With transition-state theory on r²SCAN+rVV10, we obtain for MoCl5 adsorbed on a full inhibitor layer of trimethoxy(phenyl)silane (bound by SiPh(OMe)3 → SiC9H13O3* + ½ H2; 1.3 per nm²), less one molecule per cell, on clean (110) surface of tungsten (1.48 nm² of surface per supercell) (remark: not checked against measurements; with estimated vibrations) an E$_a$(molecular desorption, 400 °C) in the Arrhenius rate law of 6.82 eV, a log10(ν$_{des}$ / s⁻¹) for desorption of the intact molecule at 400 °C of 18.7, a log10[k$_{des}$,mol (s⁻¹)] at 250 °C of -47.0, a log10[k$_{des}$,mol (s⁻¹)] at 400 °C of -32.4 and a log10[k$_{des}$,mol (s⁻¹)] at 550 °C of -23.1.
With transition-state theory on rev-vdW-DF2//r²SCAN+rVV10, we obtain for WF6 adsorbed on a-Si$_3$N$_4$ with an areal density of 4.3 per nm² for NH$_2$ and 4.3 per nm² for NH (1.16 nm² of surface per supercell) (remark: not checked against measurements; one patch of a glass that a learned potential made; the adsorbed molecule has a nearly broken bond; the slab has a lower form) an E$_a$(molecular desorption, 250 °C) in the Arrhenius rate law of 0.91 eV, a log10[k$_{des}$,mol (s⁻¹)] at 150 °C of 8.1, a log10[k$_{des}$,mol (s⁻¹)] at 250 °C of 10.2, a log10[k$_{des}$,mol (s⁻¹)] at 350 °C of 11.6 and a log10[k$_{des}$,mol (s⁻¹)] at 450 °C of 12.6.
Calculations on 1,3-dimethylimidazol-2-ylidene adsorbed on bare TiN(100) surface (1.16 nm² of surface per supercell) with transition-state theory on optB88-vdW//r²SCAN+rVV10 (remark: not checked against measurements) yield an E$_a$(molecular desorption, 250 °C) in the Arrhenius rate law of 1.41 eV, a log10[k$_{des}$,mol (s⁻¹)] at 150 °C of 0.9, a log10[k$_{des}$,mol (s⁻¹)] at 250 °C of 4.1, a log10[k$_{des}$,mol (s⁻¹)] at 350 °C of 6.3 and a log10[k$_{des}$,mol (s⁻¹)] at 450 °C of 7.8.
Calculations on trimethylindium adsorbed on a full inhibitor layer of (dimethylamino)trimethylsilane (bound by SiMe3(NMe2) → SiC5H14N* + ½ H2; 2.0 per nm²), less one molecule per cell, on clean (110) surface of molybdenum (1.54 nm² of surface per supercell) with transition-state theory on optB88-vdW//r²SCAN+rVV10 (remark: not checked against measurements; with estimated vibrations) yield an E$_a$(molecular desorption, 250 °C) in the Arrhenius rate law of 0.60 eV, a log10[k$_{des}$,mol (s⁻¹)] at 150 °C of 9.2, a log10[k$_{des}$,mol (s⁻¹)] at 250 °C of 10.6 and a log10[k$_{des}$,mol (s⁻¹)] at 350 °C of 11.5.